DFT results

r2SCAN+rVV10 predicts that RhOSe (No. 2) has a mean atomic volume of 15 Å^3/atom. r2SCAN+rVV10 predicts that BiAuSc2O6 (No. 74) has a mean atomic volume of 13 Å^3/atom. r2SCAN+rVV10 predicts that MnBe2Sb (P21) has a largest atom-resolved magnetic moment of 4.02 μB, a volume magnetization μ0M of 0.00 T and an unsigned degree of spin polarisation at EF of 0.00 %. r²SCAN gives Ta2Mn3Al(01-15) (No. 166) an E_vac − EF of 4.3 eV. r2SCAN+U gives Li3FeO4 (No. 13) a calculated bandgap energy of 1.6 eV. r²SCAN gives SnPO3Cl3(10-1) (No. 2) a surface formation energy of 0.1 J/m^2. r2SCAN+rVV10 gives BiRuTaO7 (No. 2) a net magnetic moment μ of 0.0 μ_B/atom. isotropic Eliashberg theory in PBEsol predicts that Ba2Fe3CdAs4 (P4/nmm) has a superconducting Tc within the isotropic approximation to Eliashberg theory of 0.0 K. r²SCAN predicts that Sr4Nb5O15(40-1) (No. 12) has a surface formation energy of 1.2 J/m^2. r²SCAN gives NiMn2S4 (No. 227) a G-modulus of 40 GPa and a Young's modulus (Y) of 102 GPa. r²SCAN predicts that MnFe2(101) (No. 139) has an E_vac − EF of 3.9 eV. HSE predicts that hollandite-type MnO2 has a HSE06-calculated average altermagnetic (AM) splitting of opposite-spin bands of 0.072 eV.